First-principles data

[r²SCAN] RuAl (ruthenium aluminide) in Pm3̄m, no. 221, Ga on Al's site at the top of the slip by [001] on (110) (remark: this method probably overstates the magnetism): magnetic moment of Ga (on the site nearest the fault plane) = 0.00 μB, magnetic moment of Ga (far from the fault) = 0.00 μB